Calculated properties

| Formula | System | Method | Remark | Result |
|---|---|---|---|---|
| Ge(100)-(2×1), with one I on each dimer atom | etch step (*Ge)2(*GeI)GeI + HI(g) → (*Ge)(*GeI)GeI2 + *GeH (HI breaking the Ge-Ge back bond), 1.28 nm² cell | HSE06-D3(BJ)//r2SCAN+rVV10 with a ωB97M-V cluster correction | not checked against measurements | adsorption energy before reaction (negative if bound) -0.28 eV; reaction energy (from the separated reactants to the product) 0.94 eV |
| α-cristobalite SiO2(101) with a single-silanol density of 4.9 nm⁻² | reaction O-InMe(dmp)* + NH3 → O-In(NH2)(dmp)* + CH4 (co-reactant's ligand exchange; following O-H* + InMe2(dmp) → O-InMe(dmp)* + CH4; the grafted In is bonded to one O of the surface; dmp = 3-dimethylaminopropyl), 1.63 nm² cell | HSE06-D3(BJ)//r2SCAN+rVV10 with a ωB97M-V cluster correction | not checked against measurements | adsorption energy before reaction (negative if bound) -0.65 eV |
| dimerized silicon (100)-(2×1) with one Si–H bond per dimer atom | reaction Si-H* + Ga(NMe2)3 → Si-Ga(NMe2)2* + HNMe2 (ligand exchange on a hydrogen-ended surface), 1.18 nm² cell | r2SCAN+rVV10 | not checked against measurements | adsorption energy before reaction (negative if bound) -0.68 eV; reaction energy (from the separated reactants to the separated products) -0.74 eV; reaction energy (from the separated reactants to the adsorbed products, before desorption) -1.72 eV; desorption energy of the gaseous product 0.97 eV |